We ran r²SCAN+U+rVV10 on CuNiBr4 (#7) and found that its computed minimum direct energy gap is 0.51 eV.